Calculated properties

Crystal  Space group  Functional  Result  experiment
MnFeGe  No. 59  MACE-MPA-0 (machine-learned potential)  average volume per atom 13.4 Å³ per atom  -
CaSiF6  No. 148  RPA@r²SCAN  enthalpy of formation -3.72 eV/atom  CaSiF6 (tetragonal): formation enthalpy = -2824 kJ/mol (298.15 K)